DFT results

DFT (r2SCAN) gives rhombohedral CaIn₂O₆Sn [R3, rhombohedral] a root-mean-square displacement of oxygen along the c axis at 298 K of 0.082 angstrom and a u_rms of O perpendicular to c at 298 K of 0.076 angstrom.
r²SCAN + spin-orbit coupling predicts that hole-type charge carriers in monoclinic Al₃Mo [C2/m, monoclinic] (remark: The undoped crystal's own electrons and holes change the coefficient by 10 μV/K or more up to 10²⁰ per cm³ at 300 K, up to 10²¹ at 600 K and up to 10²¹ at 900 K, and the second set's often at heavier doping and lower temperature too. Those values, of which some even have their sign reversed, hang on the overlap, and on giving electrons and holes the same relaxation time. HSE06 gives these bands a gap of 0.09 eV) has a Seebeck coefficient α for a doping density of 1e+18/cm³ at 900 K of -81 μV K⁻¹, a Seebeck coefficient α for a doping density of 1e+19/cm³ at 900 K of -78 μV K⁻¹, a Seebeck coefficient α for a doping density of 1e+20/cm³ at 900 K of -50 μV K⁻¹ and a Seebeck coefficient α for a doping density of 1e+21/cm³ at 900 K of 68 μV K⁻¹.